DFT results

1. Ag2HgSiS2Se2 (Fmm2, no. 42): r2SCAN meta-GGA calculated direct gap E_g,dir 0.673 eV
2. HfWTi3C5 (R3m): PET-MAD-S 1.6 (machine-learned potential) bulk modulus B_0 237 GPa
3. PdNi2InSb (P3m1, no. 156), +1% isotropic strain within the (0001) plane: HSE06 hybrid DFT electronic DOS in a window of about ±0.2 eV centered on the Fermi energy 0.384 states/eV per atom, strain energy 3.098 meV per atom, average in-plane stress (tensile positive) 2.826 GPa
4. Pt2AgCu3Al2 (R3m, no. 160): DFT (PBEsol) ΔH_f -0.40 eV atom⁻¹
5. Y4HfRh5 (P4/mmm, no. 123): PET-OMat-S (machine-learned potential) bulk modulus B_0 117 GPa
6. B3N2Sb (Fmm2): rev-vdW-DF2 electronic DOS in a window of about ±0.2 eV centered on the Fermi energy 0.172 states/eV per atom
7. NiPd5 (C2/m, no. 12): r2SCAN meta-GGA V/N 14.4 Å³/atom
8. Al2Co5Ni (I4/mmm, no. 139), in the Fe2Co5Ni lattice: HSE06 hybrid DFT magnetic moment per atom 1.05 μB/atom